First-principles data

hexagonal AuBiO2 (gold bismuth oxide) (P6_3/mmc, no. 194) / r²SCAN / volume: 18 Å³/atom
TiVRh (P2/c), +1.5% biaxial strain in the (001) plane / PET-OMAD-S (machine-learned potential) / volume: 14 Å³/atom